Relaxed structures from a DFT study of Ru(C6H6)(tmm) adsorbed on Ru(0001) precovered with 10.1 H per nm²

They can include metastable forms and reference structures, such as a clean host or a free molecule. Learned potentials proposed many of the starting structures, and made any amorphous part.

A slab (H16Ru100), relaxed in rev-vdW-DF2 with the first 50 atoms held:
116
Lattice="13.5531 0 0 -6.7765 11.7373 0 0 0 27.5" pbc="T T F"
Ru 0 1.565 6
Ru 2.711 1.565 6
Ru 5.421 1.565 6
Ru 8.132 1.565 6
Ru 10.842 1.565 6
Ru -1.355 3.912 6
Ru 1.355 3.912 6
Ru 4.066 3.912 6
Ru 6.777 3.912 6
Ru 9.487 3.912 6
Ru -2.711 6.26 6
Ru 0 6.26 6
Ru 2.711 6.26 6
Ru 5.421 6.26 6
Ru 8.132 6.26 6
Ru -4.066 8.607 6
Ru -1.355 8.607 6
Ru 1.355 8.607 6
Ru 4.066 8.607 6
Ru 6.776 8.607 6
Ru -5.421 10.955 6
Ru -2.711 10.955 6
Ru 0 10.955 6
Ru 2.711 10.955 6
Ru 5.421 10.955 6
Ru 1.355 0.782 8.138
Ru 4.066 0.782 8.138
Ru 6.777 0.782 8.138
Ru 9.487 0.782 8.138
Ru 12.198 0.782 8.138
Ru 0 3.13 8.138
Ru 2.711 3.13 8.138
Ru 5.421 3.13 8.138
Ru 8.132 3.13 8.138
Ru 10.843 3.13 8.138
Ru -1.355 5.477 8.138
Ru 1.355 5.477 8.138
Ru 4.066 5.477 8.138
Ru 6.777 5.477 8.138
Ru 9.487 5.477 8.138
Ru -2.711 7.825 8.138
Ru 0 7.825 8.138
Ru 2.711 7.825 8.138
Ru 5.421 7.825 8.138
Ru 8.132 7.825 8.138
Ru -4.066 10.172 8.138
Ru -1.355 10.172 8.138
Ru 1.355 10.172 8.138
Ru 4.066 10.172 8.138
Ru 6.777 10.172 8.138
Ru 0.002 1.56 10.262
Ru 2.709 1.564 10.258
Ru 5.421 1.567 10.274
Ru 8.135 1.56 10.267
Ru 10.845 1.563 10.256
Ru -1.349 3.908 10.261
Ru 1.351 3.915 10.269
Ru 4.065 3.912 10.261
Ru 6.779 3.911 10.266
Ru 9.493 3.912 10.267
Ru -2.712 6.258 10.266
Ru 0.001 6.259 10.255
Ru 2.716 6.256 10.263
Ru 5.421 6.261 10.261
Ru 8.13 6.259 10.273
Ru -4.064 8.61 10.266
Ru -1.352 8.605 10.266
Ru 1.357 8.608 10.255
Ru 4.061 8.61 10.269
Ru 6.777 8.609 10.258
Ru -5.427 10.959 10.261
Ru -2.712 10.952 10.266
Ru 0.001 10.957 10.266
Ru 2.718 10.951 10.261
Ru 5.427 10.955 10.262
Ru 1.351 0.778 12.323
Ru 12.205 0.778 12.324
Ru 0.007 3.085 12.347
Ru -4.103 10.193 12.345
Ru 4.107 10.19 12.347
Ru 6.778 10.179 12.323
Ru 4.037 0.778 12.364
Ru 6.777 0.784 12.391
Ru 9.524 0.778 12.363
Ru 2.705 3.113 12.36
Ru 8.119 3.137 12.394
Ru 10.864 3.1 12.362
Ru 5.418 3.155 12.367
Ru -1.338 5.466 12.391
Ru 1.359 5.487 12.366
Ru 4.082 5.468 12.366
Ru 6.753 5.467 12.367
Ru 9.486 5.477 12.391
Ru -2.731 7.836 12.393
Ru 0.025 7.81 12.36
Ru 2.704 7.817 12.366
Ru 5.434 7.838 12.359
Ru 8.122 7.853 12.364
Ru -1.376 10.185 12.393
Ru 1.373 10.163 12.391
H 4.016 2.341 13.425
H 9.529 2.323 13.422
H 6.776 2.366 13.432
H -2.683 4.681 13.413
H 0.002 4.687 13.416
H 2.704 4.693 13.409
H 8.116 4.686 13.432
H -1.339 7.032 13.408
H 4.065 7.049 13.408
H -4.07 7.067 13.429
H 6.757 7.089 13.425
H -2.735 9.404 13.424
H 0.017 9.381 13.408
H 2.718 9.392 13.416
H -1.379 11.729 13.429
H 1.381 11.72 13.413
